Simulation summary

| compound | system | functional | remark | smallest bond length d(Pt–C) [Å] | longest Pt-C bond distance [Å] | adsorbate–surface Pt–Ta bond length [Å] | height above the topmost non-hydrogen atom of the adsorbate-free surface [Å] |
|---|---|---|---|---|---|---|---|
| distorted cubic TaN(100) without adsorbates | Pt atom (bonded to 4 C, and to Ta of the surface) of intact adsorbed Pt(MeCp)Me3, coverage 0.65 per nm² | r²SCAN+rVV10 | the thin slab distorts; the surface is metastable, as it has a lower form; partly dissociated, with a bond stretched by over 18% | 2.03 | 2.40 | 2.65 | 2.1 |